With DFT-HSE06, we obtain for C₆H₁₀N₂₀O₆ (space group P-1, triclinic) a computed least direct gap of 2.73 eV and a computed band gap with spin-orbit coupling of 2.71 eV.
With GW (G0W0 from HSE06), we obtain for Ni4 O8 Zn1 (space group R-3m, rhombohedral) a computed least direct gap of 1.64 eV, a computed band gap with spin-orbit coupling of 1.63 eV, a quasiparticle weight at valence top of 0.74 and a quasiparticle weight at conduction bottom of 0.72.